Q: What does r2SCAN give for the (310) surface of NaBaAgSiTe4 (space group I-4)?
A: The surface energy is 0.33 J/m2.

Task: estimate the r2SCAN result for the (001) surface of Bi2DyO4Cl (space group P4/mmm) (remark: may be polar).
Answer: surface energy 1.05 J/m2

Q: What does r2SCAN give for the (331) surface of GaCu3S4 (space group P-43m)?
A: The surface energy is 0.61 J/m2.

Task: estimate the r2SCAN result for the (11-22) surface of ZrHfO (space group P31m).
Answer: surface energy 1.92 J/m2

Q: What does r²SCAN+rVV10 give for the (21-34) surface of InGeTe2 (space group R-3m)?
A: The surface energy is 0.41 J/m2.

Task: estimate the r2SCAN result for the (110) surface of NiRe3 (space group Pm-3m) (non-spin-polarized).
Answer: surface energy 3.29 J/m2

Task: estimate the r2SCAN result for the (010) surface of TiO2-II (space group Pbcn).
Answer: surface energy 1.11 J/m2
In the lab, TiO2 (rutile, P42/mnm) shows a mean surface energy of 2.2 J/m² (calorimetry).

Q: What does r²SCAN+rVV10 give for the (211) surface of HfGaAgS4 (space group Imma)?
A: The surface energy is 0.70 J/m2.